Calculated properties

Crystal  Space group  Case  Theory  Remark  Result
monoclinic zirconium(IV) oxide  P2$_{1}$/c, No. 14  Ru on the Zr site (Ru$_{Zr}$), charge 0, spin 1, about C1 symmetry, nucleus: Ru with 6 O at 1.89 to 2.17 Å, part of the defect and with the most spin  r2SCAN on HSE06 geometries  transition-metal guests' couplings missed their lab check; the orbital term is left out, and may be large  ¹⁰¹Ru isotropic hyperfine constant 76.3 MHz; ¹⁰¹Ru uniaxial hyperfine parameter (A∥ − A$_{iso}$)/2 -18.1 MHz
cubic columbium  Im$\bar{3}$m, No. 229  B interstitial defect (B$_{i}$), preferred site, B with 6 Nb nearest neighbors, B$_{2}$H$_{6}$ as B source and H$_{2}$ as by-product  PBEsol on rescaled r2SCAN geometries  the same calculation in r2SCAN missed its lab check on heats of solution  solution energy E$_{sol}$ excluding zero-point energy 0.21 eV; solution energy including r2SCAN zero-point energy -0.11 eV
4H-carborundum  -  defect pair of vanadium on the Si site and P on the Si site, 4H polytype, charge 0, spin 1, on the quasi-cubic site of Si and the quasi-cubic site of Si, about C1 symmetry, nucleus: Si with 4 C at 1.85 to 1.90 Å, 3.09 Å from the atom with the most spin  HSE06  -  spin density integrated over the atom's Voronoi cell 0.009 electrons; s-orbital spin population in the atom's PAW sphere 0.003 electrons; N$_{p}$↑ − N$_{p}$↓ in the atom's PAW sphere 0.005 electrons; integrated d spin density inside the atomic PAW sphere -0.001 electrons
molybdenum thermal ALD on the Mo(111) surface by alternating MoO$_{2}$I$_{2}$ and B$_{2}$H$_{6}$ pulses  -  doses: 10 Pa for 2 s then 100 Pa for 10 s, with 5 s purges  a mean-field microkinetic model on RPBE//rev-vdW-DF2 (worse than guessing on published processes)  this model missed its lab check; a real surface may go on oxidising; saturation is unsure, as dense layers rebuild the surface; no growth of Mo, with solid B favoured; that may be false, as this functional puts deposition too far uphill  net growth per cycle (GPC) of Mo at 300 °C 0.00 atoms/nm²; net growth per cycle (GPC) of Mo at 400 °C -0.069 atoms/nm²
otherwise adsorbate-free GaN(10$\bar{1}$0) surface  -  reaction H2(g) + C2H5* → H* + C2H6(g) (exchange with a surface group; the molecule's H atom bonds to the surface group's C atom, and the rest of the molecule stays on the surface) at a surface Ga atom, neighbouring N atom carrying H, lateral cell area 1.32 nm²  rev-vdW-DF2//r2SCAN+rVV10  not checked against measurements  pre-reaction adsorption energy, negative when bound -0.11 eV; net reaction energy including product desorption, from separated reactants to separated products 0.43 eV; energy of the adsorbed products relative to the separated reactants, before desorption 0.07 eV; product desorption energy 0.37 eV
PtF$_{6}$(g) + 3 H$_{2}$(g) → Pt(s) + 6 HF(g)  -  -  CCSD(T) with measured sublimation enthalpies  -  heat of reaction at 298 K (ΔH) -11.53 eV
the aqueous conversion of [Ba(C2O4)(OH)(H2O)6]⁻ (distorted dodecahedral, singlet, ligand bound by 1 carboxyl O) to [Ba(C2O4)(OH)(H2O)5]⁻ (capped trigonal prismatic, singlet, ligand bound by 1 carboxyl O)  -  balanced by liquid water; ligand, in any protonation state: oxalate  PBE0-D3(BJ)/SMD//B3LYP-D4 with no outer waters  not checked against measurements  standard Gibbs energy difference (products − reactants) at 25 °C -7.3 kJ mol⁻¹
wet-etch step in which aqueous OH⁻ breaks the Ga-As bond of the GaAs cluster model Ga(OH)$_{2}$(H$_{2}$O)-AsH$_{2}$  -  no additional explicit waters, 1 M etchant, hydrolysis path  r2SCAN-D4/SMD//B3LYP-D4  this method missed its lab check; includes the metal's uptake of water; the metal may hold too few waters; with so few waters the separated reactants lie too high, so the etchant seems too reactive  Gibbs free energy of the first transition state (Ga-O bond formation and Ga-As bond cleavage) relative to the separated reactants at 25 °C -6.5 kJ mol⁻¹